Simulation summary

Task: estimate the r2SCAN meta-GGA result for V4GaB in P4/mcc.
Answer: density of electronic states g(E) within roughly 0.4 eV on either side of the Fermi level 0.624 states/eV per atom

Q: What does r2SCAN+SOC give for TiAl2N3 in Cmmm?
A: The density of electronic states g(E) within roughly 0.4 eV on either side of the Fermi level is 0.185 states/eV per atom.

Task: estimate the DFT (PBEsol) result for Pd5Co2SiGe3 in P3m1.
Answer: density of electronic states g(E) within roughly 0.4 eV on either side of the Fermi level 0.570 states/eV per atom

Q: What does PBEsol+SOC give for Cu15Pt in P-6m2?
A: The density of electronic states g(E) within roughly 0.4 eV on either side of the Fermi level is 0.359 states/eV per atom.

Q: What does DFT (PBEsol) give for alpha-diniobium carbide in Pnma?
A: The density of electronic states g(E) within roughly 0.4 eV on either side of the Fermi level is 0.475 states/eV per atom.

Task: estimate the HSE06 hybrid DFT result for Fe5PdB2 in Immm (spins ferromagnetic).
Answer: density of electronic states g(E) within roughly 0.4 eV on either side of the Fermi level 0.339 states/eV per atom, spin polarization near E_F -30.01 % and largest on-site spin moment 3.040 μ_B

Q: What does HISS give for Au8Zn2Al in C2/m (-3% biaxial strain in the (100) plane, other dimensions held)?
A: The density of electronic states g(E) within roughly 0.4 eV on either side of the Fermi level is 0.213 states/eV per atom.

Task: estimate the HSE06 hybrid DFT result for DyCuPb in P4/nmm (remark: doubtful: the cells may be in different spin or electronic states, so their differences needn't come from the stated change).
Answer: density of electronic states g(E) within roughly 0.4 eV on either side of the Fermi level 0.457 states/eV per atom, spin polarization near E_F 16.10 % and largest on-site spin moment 5.075 μ_B